r2SCAN predicts that KTi2SbO6 (space group P-3) has a formation energy of -2.67 eV per atom. r2SCAN predicts that TiNbO<sub>3</sub>N (space group #14) has a K<sub>0</sub> of 186 GPa.